First-principles data

| Crystal | Space group | Case | Method | Remark | Result |
|---|---|---|---|---|---|
| In2TeSe | - | two-dimensional (2D) nanosheet, uniaxially strained in-plane by +2%, normal to a shortest lattice vector | r2SCAN meta-GGA | doubtful | electron affinity χ 4.17 eV |
| HgZnSnS4 | I-4 | -3% uniaxial strain along [110] | DFT (PBEsol) | - | c-axis lattice parameter 10.84 Å; ρ 5.207 g/cm^3; average nearest-neighbor distance 2.367 Å; shortest center-to-vertex distance in the Sn coordination polyhedron 2.418 Å; largest Sn–ligand distance in the first coordination shell 2.420 Å; average Poisson strain 0.747 % |
| rhombohedral MgRuO3 | #148 | cell parameters taken from MgFeO3 | DFT (PBE) | - | calculated E_gap 0.00 eV |
| CdZnTe2 | P3m1 | - | HSE06@PBE | - | calculated E_gap 1.35 eV |
| ReNbTe4 | P3m1 | at 3 GPa | RPBE | - | near-Fermi-level density of states (DOS, window half-width ≈ 0.2 eV) 0.690 states/eV per atom |
| orthorhombic InAlPSb | #25 | strained +3% in shear between [010] and [100] | LAK | - | strain-induced change in total energy 1.736 meV/atom; shear stress component 0.668 GPa |
| InAlO3 | R-3c | - | MACE-MPA-0+D3(BJ) (machine-learned potential) | - | wavenumber of the lowest-lying optical phonon at the Brillouin zone centre (negative if imaginary) -142.8 1/cm |
| MgScLuGe2 | Cmmm | - | DFT (PBE) | - | calculated E_gap 0.00 eV |
| rhombohedral Sn2SSe | #166 | cell parameters taken from Pb2SSe | DFT (PBE) | - | GH 25.49 GPa; aggregate Young's modulus Y (VRH) 61.92 GPa; C11 67.89 GPa; C12 17.82 GPa; C13 22.79 GPa; C33 62.54 GPa |
| tetragonal CuSnZnO3 | #99 | - | rev-vdW-DF2 | - | formation enthalpy -1.03 eV atom⁻¹ |
| HfZrSe2Te2 | P2/m | - | MACE-MPA-0 (machine-learned potential) | doubtful: it relaxed to a cell whose proportions differ from the given one's by over 8% | formation enthalpy -1.10 eV atom⁻¹ |
| tetragonal ZrGeSi2O8 | #82 | - | SevenNet-0+D3(BJ) (machine-learned potential) | - | formation enthalpy -2.53 eV atom⁻¹ |
| orthorhombic AlB3N4 | #44 | at p = 3 GPa | r²SCAN+D3(BJ) | doubtful | harmonic mean of the directional hole effective masses 1.126 m₀ |
| monoclinic GaNbSe4 | #10 | +1.6% (100) biaxial strain, out-of-plane dimension fixed | PBE+D3(BJ) | - | average nearest-neighbor distance 2.567 Å; shortest center-to-vertex distance in the Ga coordination polyhedron 2.545 Å; largest Ga–ligand distance in the first coordination shell 2.788 Å |
| Mg3Zn5S4Se4 | Pm | +1.5% uniaxial strain along [010] | DFT (PBEsol) | - | largest Se–ligand distance in the first coordination shell 2.556 Å; average Poisson strain -0.478 % |
| tetragonal CsLuScCAs | #105 | - | DFT (PBE) | doubtful: it includes the strain energy of another functional's geometry | ΔE relative to the P4mm configuration -0.059 meV/atom |